Computed values

Within DFT (LDA), a rutile TiO2 supercell (8 formula units) containing 1 oxygen vacancy and 2 Ga substituting for Ti (lowest-energy ordering identified, epitaxial (110) film strained biaxially by +2%, P1, parent rutile axes with a ≤ b, single-domain state at T = 0 K, strain held fixed) (remark: the same calculation in r2SCAN+rVV10 missed its lab check; for one orientation of the dopants; the cell is polar, so this may be a frozen ferroelectric's response; undoped rutile TiO2 comes out much too soft) is found to have a mean static permittivity of 57.1, a static permittivity normal to the film of 51.0, a static permittivity along a of 44.5, a static permittivity along b of 57.3 and a static permittivity along c of 69.6.

Within RPBE//r²SCAN+rVV10, the reaction Ni(NH3)* + NH3(g) → Ni(NH3)2* at the added Ni atom (originally bonded to 4 Cl) on NiCl2(10-14) carrying one additional NiCl2 formula unit (1.44 nm² slab cell) (remark: not checked against measurements) is found to have a reaction energy of the ligand's uptake of -0.58 eV.

The reaction [C4H9S]* + MoCl5 → Cl* + [C4H9S]MoCl4 at a full inhibitor layer of butanethiol (bound by BuSH + OH* → C4H9S* + H2O; 5.7 per nm²), less one molecule per cell, on wurtzite CoO(0001) with 5.7 bridging OH per nm² (a model of cobalt's native oxide) (1.40 nm² cell) was studied in optB88-vdW//r²SCAN+rVV10 (remark: not checked against measurements; from a constrained structure, not a true saddle; its electronic state is in doubt; the top may be a constrained point on the way into the layer; this method nearly closes the oxide's gap), where its transition-state energy (relative to the separated reactants) equals 0.23 eV.

the gas-phase ion-pair formation e⁻ + AlMe2(OSiH3) → AlMe(OSiH3)⁺ + CH3⁻ + e⁻ was studied in B2GP-PLYP-D3(BJ)//ωB97X-D3(BJ) (remark: not checked against measurements), where its thermochemical threshold energy at 0 K equals 9.98 eV.

Within PBE0-D3(BJ)/SMD//B3LYP-D4, cleavage of the Si–O bond in Si(OSiH3)(CH3)2-OSiH3, a molecular model of low-k organosilicate glass, by aqueous H3PO4 (direct mechanism with no adduct intermediate, 3 additional explicit waters, etchant concentration 1 mol/L) (remark: this method missed its lab check; the change with temperature is unreliable) is found to have a log10 of the Eyring rate per bond in s⁻¹ (80 °C, 1 mol/L of etchant) of -2.8 and a log10 of the Eyring rate per bond in s⁻¹ (160 °C, 1 mol/L of etchant) of -1.9.

Within ωB97M-V/SMD//B3LYP-D4, the intermediate in the aqueous cleavage of the Si-O bond of Si(OSiH3)2(OH)-OSiH3 (a cluster model of SiO2) by OH⁻ (3 further explicit waters, etchant at 1 mol/L, associative path; at this point: adduct) is found to have a Si-O Wiberg bond order (bond to the leaving group) of 0.52, an intrinsic atomic orbital charge on the central Si of 1.84 e and an intrinsic atomic orbital charge on the leaving O of -1.02 e.

the reaction of HCl with TiF3–OTi(OH)3 (model compound for TiO2) that cleaves the Ti–O linkage in aqueous solution (route starting with metal binding of the new group, in 1 M pre-associated etchant with 3 extra explicit solvent waters) was studied in PBE0-D3(BJ)/SMD//B3LYP-D4 (remark: this method missed its lab check; includes the metal's uptake of water; the metal may hold too few waters; forms with a further bridge, which can be much lower, were left out), where its Gibbs energy of the product complex relative to the separated reactants (25 °C) equals -4.5 kJ/mol.

Al(acac)(CH3)2 on the Ru(0001) surface (acac: acetylacetonate) was studied in r²SCAN+rVV10//rev-vdW-DF2 (remark: the same calculation in rev-vdW-DF2 missed its lab check on binding energies; a pose with a barely broken bond is lower; some starts fell apart, so it may be short-lived), where its harmonic free energy of adsorption at 10 Pa (200 °C) equals -1.19 eV, its harmonic free energy of adsorption at 10 Pa (300 °C) equals -0.84 eV and its harmonic free energy of adsorption at 10 Pa (400 °C) equals -0.49 eV.

Within HSE06 ΔSCF on r²SCAN+rVV10 geometries, a surface Zr atom (bonded to 6 O, and to F of the adsorbate; 0.8 Å below the adsorbate-free surface's top heavy atom; one of 2 alike) beside reacted hexafluorobutadiene (split into C4F4 (on O and Zr) and 2 × F (on Zr)) on pristine (-111) facet of m-ZrO2 (surface concentration Γ = 0.75 nm⁻²) (remark: its lab check passed, but had no case like this; other products may be lower; less sure for a transition metal in a compound) is found to have a core-level Zr 3d5/2 binding-energy shift (relative to the substrate's own line) of 0.26 eV.

Within rev-vdW-DF2, Hf(HBr)NBr3 adsorbed on Hf/N-terminated HfN(100) (remark: the program warned about an electronic state) is found to have a Hf-N bond length within the adsorbate of 1.89 Å.

The reaction B-O + NH3 → B-NH2 + H-O of one molecule with one B-O bond in BPSG with an atomic ratio B:P:Si = 3:2:14 (modeled as Si28B6P4O75) (one site selected for a low-lying product, d(B–O) = 1.36 Å, ∠B–O–Si = 149°, attacked B with 3 O neighbors, leaving O with 1 B and 1 Si) was studied in PBE0-D3(BJ) on r²SCAN+rVV10 geometries (remark: barely checked against measurements; the glass is a bond-switching model; probably about 0.2 eV too low, to judge by coupled cluster on molecules), where its transition-state energy (relative to the free gas and the empty glass) equals 0.72 eV and its activation barrier (from the molecule's lowest state beside the bond) equals 1.60 eV.

Si3Ge (P-4m2) with Sn on 12.5% of the Ge sites (1.5×10²¹ cm⁻³) (ordered alloy, periodic array of neutral dopants, at the undoped r2SCAN lattice, no spin-orbit coupling) was studied in DFT-r2SCAN (remark: not checked against measurements), where its band velocity relative to the undoped band's (corrected for the array's band folding, conduction band, at the level that one electron per dopant would reach) equals 1, its spectral weight kept by the unfolded band (conduction band, at the level that one electron per dopant would reach) equals 98 %, its share of the band on Sn (conduction band, at the level that one electron per dopant would reach) equals 4.7 % and its share of the band on the replaced atom before doping (conduction band, at the level that one electron per dopant would reach) equals 4.4 %.

An O atom (bonded to 1 Si at 1.59 Å and 1 Y at 2.17 Å with an angle of 139°; 0.5 Å into the amorphous SiO2 from the interface) in a stack of amorphous Y2O3 film on amorphous SiO2 was studied in HSE06 ΔSCF (remark: atoms' shifts narrowly missed their lab check; one small model of the interface; includes this model's interface dipole), where its core-level O 1s binding-energy shift (relative to the mean line inside the amorphous Y2O3) equals 1.06 eV.

Within scalar-relativistic MP2, a two-atom system of uncharged Be and Nb in free space (lowest state identified, atoms colliding head-on, vs. initial relative kinetic energy) (remark: not checked against measurements) is found to have a distance of closest approach (at 1000 eV) of 0.3512 Å and a distance of closest approach (at 3000 eV) of 0.2084 Å.

Within DFT-r2SCAN, a Ga atom (bonded to 4 O; 2.95 Å from the defect) at an O vacancy holding one H (charge -1; as H on metal; the missing O was bonded to 1 In, 1 Ga and 1 Zn; nearest metals Ga at 1.7 Å, In at 2.1 Å, Zn at 2.5 Å, Ga at 2.9 Å and Ga at 3.1 Å) in amorphous 1:2:1 indium-gallium-zinc oxide (remark: such values missed their lab check; a learned potential made the glass; it may ionize in a larger cell; metals trap two of the electrons, and in HSE06 such forms are almost never as stable as charge +1) is found to have a quadrupole coupling C_Q of ⁷¹Ga of 17.7 MHz and a field-gradient asymmetry η of 0.55.

Within rev-vdW-DF2, surface-bound RuCl(CO)3 on aluminum-terminated RuAl(100) (remark: some starts fell apart, so it may be short-lived) is found to have a longest Ru-C bond length within the adsorbate of 2.08 Å, a longest C-O bond length within the adsorbate of 1.41 Å and a Ru-Cl bond length within the adsorbate of 2.61 Å.

The arsenic-vacancy pair (As_Si–V_C) in 4H-SiC (ground-state configuration in each charge state) was studied in DFT-HSE06 (remark: not checked against measurements), where its relaxation volume (charge +1, Fermi level at the valence band top) equals 1.1 Å³, its relaxation volume (charge +1, Fermi level at the conduction band bottom) equals 1.5 Å³, its slope of the formation energy with tensile biaxial strain in the (001) plane (charge +1, Fermi level at the valence band top) equals 129 meV/% and its slope of the formation energy with tensile strain under uniaxial stress along [100] (charge +1, Fermi level at the valence band top) equals 51 meV/%.

Substitutional platinum (Pt_Nb) in Nb [Im-3m] was studied in r²SCAN + defect scattering theory, where its residual resistivity in the dilute limit equals 2.45 μΩ cm per at.%.

Within PBEsol on r²SCAN+rVV10 geometries, a free-standing (010) film of 6 cation layers cut from polar orthorhombic (Pca21) Hf0.5Zr0.5O2 (polar axis c, Hf and Zr in alternate planes, with 2 H2O taken up on each face per 27 Å² cell) (remark: the same calculation in r2SCAN+rVV10 missed its lab check) is found to have a surface energy (mean of both faces, relative to the crystal and free H2O at 0 K) of -0.14 J/m2 and an energy change from the bare film (per H2O taken up, negative if favorable) of -1.616 eV.

the reaction SiO(OH)(g) + e⁻ → Si(OH)⁺(g) + O(g) + 2e⁻ was studied in B2GP-PLYP-D3(BJ)//ωB97X-D3(BJ) (remark: not checked against measurements), where its thermochemical threshold energy at 0 K equals 12.28 eV.

The etch step (*N)2(*NH)Si(NH2) + HF(g) + HF(g) → (*N)(*NH)SiF(NH2) + *NH + HF(g) (HF breaking the Si-N back bond (to *N), with a second HF as the proton's relay) on amorphous Si3N4 with 4.3 NH2 and 4.3 NH per nm² (at the Si that starts bonded to N at 1.71, N at 1.71, N at 1.81 and N at 1.85 Å, whose 1.81 Å bond breaks, 1.16 nm² cell) was studied in HSE06-D3(BJ)//r²SCAN+rVV10 (remark: r2SCAN+rVV10 missed its lab check on barriers; a higher saddle may lie on the way; its edge-sharing tetrahedra may be unusually reactive; one patch of a glass that a learned potential made; one site of one small amorphous model; the surface is metastable, as it has a lower form), where its transition-state energy (relative to the separated reactants) equals -0.12 eV and its reverse barrier (from the adsorbed products) equals 1.60 eV.

Within ωB97M-V//ωB97X-D3(BJ), gas-phase negative ion formation via e⁻ + RuBr(CO)3 → Ru(CO)3⁻ + Br (remark: not checked against measurements; unsure, as CCSD(T) disagrees) is found to have a thermochemical threshold energy at 0 K of 1.53 eV.

A zirconium interstitial (Zr_i) in c-Si (charge +2, spin 1, about C3v symmetry, nucleus: Zr with 10 Si at 2.52 to 2.85 Å, part of the defect and with the most spin) was studied in PBEsol on HSE06 geometries, where its net spin on the atom (in its Voronoi cell) equals 0.401 electrons.

the transition state of the gas-phase reaction CH3C(O)OH + SiH(NH2)3 → H2 + Si(NH2)3(OC(O)(CH3)) (singlet path; second reactant: a molecular model of a hydride on nitride; surface modeled: silicon nitride) was studied in ωB97X-D3(BJ), where its Si-O distance (forming bond) equals 1.94 Å and its Si-O Mayer bond order (forming bond) equals 0.56.